DFT results

Crystal & Symmetry & System & Functional & Remark & Surface energy [J/m2] \\
\hline
PtSeTe & P3m1, trigonal & (11$\bar{2}$0) face, slab thickness = 7.8 Å & DFT-PBE & doubtful: it includes the strain energy of another functional's geometry & 0.8 \\
rock-salt BrTl & - & (110) face, slab thickness = 4.6 Å & DFT-PBEsol & - & 0.1 \\
rock-salt MgS & - & (001) face, slab thickness = 15.5 Å & DFT-PBEsol & - & 0.5 \\
BaP$_2$Zn$_2$ & I4/mmm, tetragonal & (101) face, slab thickness = 11.4 Å & revPBE & doubtful: it includes the strain energy of another functional's geometry & 0.5 \\